Within DD-RSH-CAM, a Ca_Hf center in ordered Hf0.5Zr0.5O2 in Cmmm, No. 65 is found to have a highest stable charge state of 1 e and a lowest value of q among the stable charge states of -2 e.

Within r²SCAN with HSE06 band edges, a Be_Al center in ordered In0.25Al0.75As in P-43m, No. 215 (atomically ordered alloy) (remark: this method missed its lab check) is found to have a highest stable charge state of 0.00 e and a lowest value of q among the stable charge states of -1 e.

A Sn_Al center in ordered AlSb0.125As0.875 in F-43m, No. 216 (ordered alloy, 16e site, CN = 4 (As), mean bond 2.48 Å) was studied in r²SCAN with HSE06 band edges (remark: a further charge may be stable; this method missed its lab check), where its highest stable charge state equals 1 e and its lowest value of q among the stable charge states equals 0.00 e.

A Se_N center in ordered In0.125Al0.875N in Cm, No. 8 (ordered alloy, Wyckoff position 2a, coordinated by 4 Al at an average distance of 1.94 Å) was studied in DD-RSH-CAM (remark: a further charge may be stable; this method missed its lab check), where its highest stable charge state equals 1 e and its lowest value of q among the stable charge states equals 0.00 e.

Within DD-RSH-CAM, a H_i center in ordered ZnSe0.25S0.75 in P-43m, No. 215 (atomically ordered alloy) (remark: a lower state may be missing; this method missed its lab check) is found to have a highest stable charge state of 1 e and a lowest value of q among the stable charge states of -1 e.

Within r²SCAN with HSE06 band edges, a Pb_Zn center in ordered Mg0.5Zn0.5O in Pmc2_1, No. 26 (atomically ordered alloy) (remark: a further charge may be stable) is found to have a highest stable charge state of 2 e and a lowest value of q among the stable charge states of 0.00 e.

Within r²SCAN with HSE06 band edges, a Pb_Al center in ordered Ga0.875Al0.125As in F-43m, No. 216 (atomically ordered alloy) (remark: this method missed its lab check) is found to have a highest stable charge state of 1 e and a lowest value of q among the stable charge states of 0.00 e.

Ti on Al's site in Al4Sb3As in P-43m (an ordered alloy) was studied in r²SCAN+rVV10 with HSE06 band edges (remark: this method missed its lab check), where its highest stable charge state equals 1 e and its lowest value of q among the stable charge states equals -1 e.

Within hybrid DFT (HSE06), Bi on S's site in 1T-HfS2 in P-3m1 (remark: a further charge may be stable; a charge may not be stable; not checked against measurements) is found to have a highest stable charge state of 5 e.

Within DD-RSH-CAM, Pb on Ga's site in GaAlSb2 in P-4m2 (an ordered alloy) (remark: this method missed its lab check) is found to have a highest stable charge state of 1 e.

A Gd_Pb center in lead zirconium oxide (PbZrO3) in Pbam, No. 55 (4h lattice site, first shell of 8 O atoms, mean neighbour separation 2.73 Å) was studied in r²SCAN with HSE06 band edges (remark: the carriers may be the host's own; this method missed its lab check), where its highest stable charge state equals 1 e.

Within DD-RSH-CAM, a Rh_Y center in yttrium aluminum nitride (YAl3N4) in Cm, No. 8 (atomically ordered alloy) (remark: a charge may not be stable; the carriers may be the host's own) is found to have a highest stable charge state of 4 e.